{"compound": "Sb2Se2Te", "space_group": "R3m", "system": "2D sheet, 2 layers", "method": "PBE+D3(BJ)", "remark": "doubtful", "electron affinity [eV]": 4.22}
{"compound": "NiZnSn8", "space_group": "C222", "system": "(100) facet, 6.5 Å film", "method": "DFT-PBE", "mean distance to the nearest neighbour [Å]": 2.733, "distance between the film's outermost nuclei [Å]": 4.211, "shortest distance between two atoms [Å]": 2.606}
{"compound": "TiVC2", "space_group": "R-3m", "system": "(10-10) facet, 3.5 Å film", "method": "DFT (r2SCAN)", "remark": "doubtful: it includes the strain energy of another functional's geometry", "surface energy [J/m2]": 3.03}
{"compound": "ordered NbS1.5Se0.5", "space_group": "P3m1", "system": "neutral Nb vacancy defect (Vac_Nb) (next to 3 S and 3 Se), 24-atom cell", "method": "PBE+D3(BJ)", "density of states within about 0.4 eV of the Fermi level [states/eV per atom]": 0.573}